Simulation summary

Sr2Ag4TeS3 in Amm2, orthorhombic by DFT (LDA) (remark: doubtful: it includes the strain energy of another functional's geometry) -> mixing enthalpy with respect to I4/mmm SrAg2Te2 and I4/mmm SrAg2S2 24.60 meV atom⁻¹